First-principles data

At the r2SCAN meta-GGA level, the (1 1 0) surface of TiV5 in No. 12 (7.3 Å film) shows a surface energy of 2.56 J/m².
According to HSE06 hybrid DFT, La2Pd2Si3Ge in No. 38 has a volume of 19.8 Å³ per atom.
At the HISS level, the (100) surface of MgZn2S2Te in Imm2 (8.0 Å film) shows an electron affinity of 3.01 eV.
According to r2SCAN+rVV10, the Cd_{Sn} defect in lanthanum stannate pyrochlore (1 in 8) (remark: doubtful: it includes the strain energy of another functional's geometry) has a substitution energy of 5.58 eV.
According to HSE06 hybrid DFT, the Pt_{Pd} defect in PdTl2 in No. 140 (1 in 8) has a density of states within about 0.4 eV of the Fermi level of 0.345 states/eV per atom.
According to PET-OMat-S+D3(BJ) (machine-learned potential), the La_{Y} defect in YSc2In3N6 in No. 123 (1 in 4) has a substitution energy of 2.07 eV.
At the PET-OMat-S (machine-learned potential) level, Ru2RhCo5 in P3m1 shows a formation energy of 0.11 eV per atom.
According to DFT (PBEsol), the (100) surface of LaVNiP2 in I-4m2 (5.7 Å film) has a net magnetic moment of 0.34 μB per atom.
At the HISS level, a (11-20) film of HfAgZn (about 9 Å thick, with In for the outermost Ag) (remark: doubtful) shows a work function of 4.47 eV.
According to DFT (PBEsol), the (1 1 0) surface of Ti2VFe in No. 123 (4.1 Å film) has a mean distance to the nearest neighbour of 2.391 Å, a distance between the film's outermost nuclei of 2.192 Å and a shortest distance between two atoms of 2.361 Å.
At the DFT (PBEsol) level, Mg6CuZn in No. 139 shows a bulk modulus of 46 GPa.
At the DFT-LDA level, the (101) surface of Ir4CoAl5 in P4/mmm (11.6 Å film) (remark: doubtful) shows a work function of 4.06 eV.
According to DFT (PBEsol), the (0001) surface of La3Co3Sb in No. 176 (10.6 Å film) has a net magnetic moment of 0.00 μB per atom.
At the r2SCAN meta-GGA level, the Lu_{Ba} defect in orthorhombic perovskite barium titanate (25% Lu) (remark: doubtful) shows a lattice constant c of 5.681 Å and a change in volume per atom of -3.497 %.
According to r2SCAN meta-GGA, the (110) surface of Al2GeTe in I-42d (19.0 Å film) has an electron affinity of 4.20 eV.
At the HSE06 hybrid DFT level, the (110) surface of SrY4In5 in P4/mmm (8.0 Å film) shows a density of states within about 0.2 eV of the Fermi level of 0.665 states/eV per atom.
At the SevenNet-l3i5 (machine-learned potential) level, BaMo2F8 in Immm (remark: not the ground state) shows a volume of 16.1 Å³ per atom.
At the DFT (PBEsol) level, Rh substituting for Pt in L12 TiPt3 in Pm-3m (1 in 24) shows a substitution energy of -0.15 eV.
According to r2SCAN meta-GGA, Cu6GaSn in No. 187 (remark: doubtful: the k-mesh, or the interpolation on it, may be too coarse) has a lattice constant a of 5.329 Å and a lattice constant c of 4.273 Å.
At the DFT (PBEsol) level, the (1 1 0) surface of TiNiCuAl in No. 216 (6.2 Å film) shows a calculated band gap of 0.00 eV.
According to HSE12s, the (1 0 0) surface of CaRuCoAs2 in No. 119 (7.9 Å film) has a density of states within about 0.2 eV of the Fermi level of 0.398 states/eV per atom.
According to DFT (PBEsol), a neutral Pt-on-Ni antisite (site 2 of 2) in FePtNi2 in I4/mmm (48-atom cell, from the pure elements) has a formation energy of 0.04 eV.
At the HSE06 hybrid DFT level, the (1 1 0) surface of Nb5In in No. 123 (7.2 Å film) (remark: doubtful: it includes the strain energy of another functional's geometry) shows a surface energy of 2.21 J/m².
At the DD-r2SCANH level, a neutral Pd vacancy in Cs2PdTe2 in Pbam (30-atom cell) shows a calculated widest gap near the Fermi level of 0.747 eV and a calculated gap between filled and empty levels of 0.437 eV.